Within HSE06, a Ba<sub>Hf</sub>-N<sub>O</sub> pair in m-hafnium dioxide is found to have a binding energy (positive if they attract) (Fermi level at mid-gap) of -0.27 eV and a binding energy (positive if they attract) (Fermi level at the conduction band's bottom) of -0.87 eV.